{"formula": "Ca2Sn4Se5S", "sg": "No. 65", "xc": "PET-OMat-S (machine-learned potential)", "ΔEf [eV per atom]": -0.96}
{"formula": "ZrNbTi2Si4", "sg": "No. 6", "xc": "r2SCAN+SOC", "ΔEf [eV per atom]": -0.78}
{"formula": "RbAuICl", "sg": "R3m", "xc": "DFT-r2SCAN", "ΔEf [eV per atom]": -1.11}
{"formula": "Nb3Pd", "sg": "No. 223", "xc": "DFT-PBEsol", "ΔEf [eV per atom]": -0.17}
{"formula": "TaNiAl", "sg": "No. 74", "xc": "DFT-r2SCAN", "ΔEf [eV per atom]": -0.49}
{"formula": "Ba2SnSbO6", "sg": "No. 225", "xc": "OFR2", "ΔEf [eV per atom]": -2.22}
{"formula": "Au2InSnSb2", "sg": "No. 160", "xc": "OFR2", "remark": "doubtful: it relaxed to a cell whose proportions differ from the given one's by over 8%", "ΔEf [eV per atom]": -0.05}
{"formula": "Cs2PbZnF6", "sg": "Fm-3m", "xc": "DFT-PBEsol", "ΔEf [eV per atom]": -2.52}
{"formula": "Ta2MoCB2", "sg": "No. 6", "xc": "DFT-PBEsol", "ΔEf [eV per atom]": -0.32}
{"formula": "RbSbO2", "sg": "C2/c", "xc": "MS0", "ΔEf [eV per atom]": -1.63}
{"formula": "TiIrGe", "sg": "No. 187", "xc": "DFT-HSE06", "ΔEf [eV per atom]": -0.82}
{"formula": "Lu4S3O4", "sg": "No. 38", "xc": "DFT-HSE06", "ΔEf [eV per atom]": -2.98}